[HISS] Sn3Ge2Si7 (Cm, no. 8) (remark: doubtful: the average over energy may be far from the value at the Fermi level itself, and can even change the other way): electronic density of states near the Fermi level (within about 0.4 eV) = 0.020 states/eV per atom
[r2SCAN meta-GGA] Hf3ZrNi6 (Cm): ΔE_f = -0.39 eV/atom